| compound | symmetry | theory | energy of formation [eV per atom] |
|---|---|---|---|
| Mg4Cr3O13 | I-42m, No. 121 | GGA-PBE | -2.12 |